amorphous In-Ga-Zn oxide (In:Ga:Zn = 4:2:3), Zn atom (neighbours O at 1.88, 1.93 and 2.01 Å; nearest metal In at 2.66 Å; 1.86 Å from the defect) at an O vacancy holding one H (charge 0; as H on metal; the missing O was bonded to 2 In and 1 Zn; nearest metals Zn at 1.9 Å, In at 1.9 Å, In at 2.9 Å, In at 2.9 Å and Ga at 3.2 Å) | HSE06 on r2SCAN geometries (remark: a learned potential made the glass; this form is never the stable one in HSE06) | net s spin on the atom (in its PAW sphere): 0.044 electrons | net p spin on the atom (in its PAW sphere): 0.061 electrons | net d spin on the atom (in its PAW sphere): 0.014 electrons